Calculated properties

formula & space group & case & theory & result \\
\hline
tetragonal PdNi$_2$Zn intermetallic & P4/mmm, tetragonal & - & LDA (VWN) & DOS near E$_F$ (about ±0.2 eV) 1.121 states/eV per atom; average Fermi velocity 2.664 10⁵ m/s; DOS spin polarization near E$_F$ -31.74 %; largest local magnetic moment (spin contribution) 0.445 μB \\
tetragonal vanadium niobium tantalum oxide (VNbTaO$_6$) & P4$_2$nm, tetragonal & ferromagnetic configuration & PBEsol & enthalpy of formation -2.65 eV/atom \\